First-principles data

HISS gives a (100)-oriented surface of Ni₂Co₇Ir (space group C2/m, #12) (12.5 Å thick) (remark: doubtful: it includes the strain energy of another functional's geometry) a surface energy σ of 2.25 J/m².

PBEsol predicts that a (101̄0)-oriented surface of NaRb₂P (space group P6₃/mmc, #194) (13.7 Å thick) has a surface energy σ of 0.42 J/m².

MACE-MPA-0 (machine-learned potential) gives a (100)-oriented surface of NiRuSrSi₂ (space group I4̄m2, #119) (6.0 Å thick) a surface energy σ of 1.34 J/m².

PBEsol predicts that a (101̄0)-oriented surface of Cu₄Sc₃Si₂ (space group P6̄2m, #189) (5.5 Å thick) has a surface energy σ of 2.05 J/m².

PBEsol gives a (010)-oriented surface of Tl₂Se₅ (space group C2/m, #12) (12.3 Å thick) a surface energy σ of 0.21 J/m².

r2SCAN gives a (001)-oriented surface of Pd₃K₂Te₄ (space group Fmmm, #69) (6.7 Å thick) a surface energy σ of 0.09 J/m².

r2SCAN gives the (100) surface of La2STe2 (space group Cmc21) (9.0 Å film) a surface energy σ of 0.62 J/m².

MACE-MPA-0 (machine-learned potential) gives the (110) surface of Cr3GaC (space group Cmcm) (10.9 Å film) a surface energy σ of 2.35 J/m².

HSE12 gives the (010) surface of SnGeTe3 (space group Ima2) (6.3 Å film) (remark: doubtful: it includes the strain energy of another functional's geometry) a surface energy σ of -0.02 J/m².

r2SCAN+rVV10 gives the (110) surface of Ti5Ni3 (space group P4/mmm) (8.4 Å film) a surface energy σ of 2.19 J/m².

SevenNet-0+D3(BJ) (machine-learned potential) gives a (001)-oriented surface of perovskite InGdO₃ (8.3 Å thick) a surface energy σ of 1.47 J/m².

r2SCAN gives a (001)-oriented surface of AlPd₄ (space group P2₁3, #198) (9.9 Å thick) a surface energy σ of 1.70 J/m².

PBEsol gives a (100)-oriented surface of Ag₃Ti₂ (space group P4/nmm, #129) (5.0 Å thick) a surface energy σ of 1.77 J/m².

PBEsol predicts that a (100)-oriented surface of W₅Nb₄ (space group I4/mmm, #139) (9.6 Å thick) has a surface energy σ of 3.89 J/m².

HSEsol predicts that a (100)-oriented surface of IrThSi₃ (space group I4mm, #107) (8.5 Å thick) (remark: doubtful: it includes the strain energy of another functional's geometry) has a surface energy σ of 1.58 J/m².

SevenNet-l3i5 (machine-learned potential) gives a (112̄0)-oriented surface of AlCaAsO (space group P6₃mc, #186) (9.7 Å thick) a surface energy σ of 0.64 J/m².

r2SCAN gives a (101)-oriented surface of In₅Hf₄Mg (space group P4/mmm, #123) (9.2 Å thick) a surface energy σ of 1.42 J/m².

HSE06 gives a (001)-oriented surface of PbTe₂ (space group Pa3̄, #205) (15.3 Å thick) (remark: doubtful: it includes the strain energy of another functional's geometry) a surface energy σ of 0.12 J/m².

HSE06 gives a (001)-oriented surface of PtIr₂ (space group Cmcm, #63) (9.6 Å thick) (remark: doubtful: it includes the strain energy of another functional's geometry) a surface energy σ of 2.88 J/m².

r2SCAN gives a (110)-oriented surface of TiTe₄ (space group P4/mcc, #124) (18.2 Å thick) a surface energy σ of 0.13 J/m².

MACE-MPA-0 (machine-learned potential) gives a (010)-oriented surface of ordered Mg₀.₂₅Cd₀.₅Zn₀.₂₅O (space group C2/m, #12) (4.7 Å thick) a surface energy σ of 1.33 J/m².

HSE03 gives the (110) surface of Nb5Cr4Fe (space group P4/mmm) (4.3 Å film) (remark: doubtful: it includes the strain energy of another functional's geometry) a surface energy σ of 1.99 J/m².

SOGGA predicts that the (110) surface of Ru3RhAl4 (space group P4/mmm) (4.2 Å film) (remark: doubtful: it includes the strain energy of another functional's geometry) has a surface energy σ of 2.79 J/m².

PBEsol predicts that a (101)-oriented surface of Nb₃B₂ (space group P4/mbm, #127) (7.2 Å thick) has a surface energy σ of 3.60 J/m².

PET-OMat-S (machine-learned potential) predicts that a (100)-oriented surface of HfGe₂ (space group Cmcm, #63) (3.8 Å thick) has a surface energy σ of 1.44 J/m².

HSE06 predicts that the (010) surface of Cd3O2S (space group Cc) (5.7 Å film) has a surface energy σ of 0.50 J/m².

PBEsol predicts that a (010)-oriented surface of GaZn₅Ca₆ (space group Cmmm, #65) (7.6 Å thick) has a surface energy σ of 0.78 J/m².

r2SCAN predicts that the (100) surface of AgCu9 (space group C2/m) (12.1 Å film) has a surface energy σ of 1.81 J/m².

r2SCAN+rVV10 gives a (001)-oriented surface of Zr₄N₅ (space group C2/m, #12) (20.4 Å thick) a surface energy σ of 1.64 J/m².

HISS gives a (010)-oriented surface of Ga₃V₄Ta (space group Immm, #71) (10.3 Å thick) (remark: doubtful: it includes the strain energy of another functional's geometry) a surface energy σ of 2.85 J/m².

r2SCAN predicts that the (010) surface of SrCrMn2F8 (space group Cmmm) (11.1 Å film) (remark: not the ground state) has a surface energy σ of 0.36 J/m².

SG4 predicts that a (110)-oriented surface of Co₂Mn₃ (space group C2/m, #12) (8.8 Å thick) (remark: doubtful: it includes the strain energy of another functional's geometry) has a surface energy σ of 3.81 J/m².